Zn3ScS4 in Cmmm by DFT-r2SCAN => electron-phonon coupling constant λ 0.330, 300 K electron mean free path 7.574 nm